Calculated properties

According to HSE06, an O vacancy near the interface of amorphous Al2O3 on ZnO(11-20) (2.3 Å into the ZnO from interface 1, at a site bonded to 4 Zn) (remark: one site in one model; a metastable level; this method missed its lab check; includes rebonding) has a vertical transition level relative to the valence band maximum of ZnO, q = +1 → 0 of 3.03 eV, a reorganization energy in the final charge state, q = +1 → 0 of 1.06 eV, a vertical transition level relative to the valence band maximum of ZnO, q = 0 → +1 of 0.24 eV, a reorganization energy in the final charge state, q = 0 → +1 of 1.72 eV and a total mass-weighted displacement, +1/0 of 10.8 amu^½ Å.